| Formula | Space group | Case | Theory | Remark | Result |
|---|---|---|---|---|---|
| Mn4AuZn3 | P4/mmm | +1% uniaxial strain along [100], other dimensions held | PBE | - | density of states within about 0.2 eV of the Fermi level 0.618 states/eV per atom; spin polarisation near the Fermi level -35.15 %; largest spin moment on one atom 3.651 μB; energy relative to the unstrained cell 0.157 meV/atom; uniaxial stress, positive in tension 1.057 GPa |
| Mg2Sn | Fm-3m | on the lattice of Mg2Ge | SevenNet-0 (machine-learned potential) | - | bulk modulus 79 GPa |
| CsCl-type ScRu | - | +1.5% biaxial strain in the (001) plane, other dimensions held | PBE | without LO-TO splitting | top optical phonon 198 cm⁻¹ |
| Hf2Ta3CrC6 | Cm | - | MACE-MPA-0 (machine-learned potential) | - | lowest optical phonon at the zone centre (negative if imaginary) 33.55 cm⁻¹ |